Simulation summary

compound, system, theory, remark, "segregation energy at the most stable site, relative to a substitutional site in bulk MoSi₂ (negative = favorable segregation) [eV]"
Zn replacing Mo at the (112)[11̄0] STGB in C11b MoSi₂, areal solute density 1/0.82 nm⁻², DFT-PBEsol, not checked against measurements, -0.79